DFT results

We ran PBEsol on W3NbC2N2 (space group Pmm2) (on the lattice of Ta3NbC2N2) and found that its density of states N(E) averaged over approximately E$_F$ ± 0.2 eV is 0.283 states/eV per atom.

When WAgGa (space group P4/nmm, no. 129) is calculated with HSE12, the density of states N(E) averaged over approximately E$_F$ ± 0.2 eV is 0.232 states/eV per atom.